DFT-PBEsol predicts that Y8FeSb3Te4 in R-3m, rhombohedral has an energy of formation of -1.09 eV/atom.
DFT (r2SCAN) predicts that PtCo2NiGe4 in Pm, monoclinic has a density of states within about 0.4 eV of the Fermi level of 0.338 states/eV per atom and an energy of mixing from PtNi3Ge4 and PtCo3Ge4 in the Pm structure of -2.964 meV/atom.
DFT-PBEsol gives the (11-20) surface of ZrTiC2 in R-3m (4.8 Å film) a surface energy of 3.65 J/m2.
HLE17 gives a two-dimensional structure of Pb3CdSSe3 in Imm2, orthorhombic (layer number N = 1) (remark: doubtful) an ionization energy of 5.76 eV.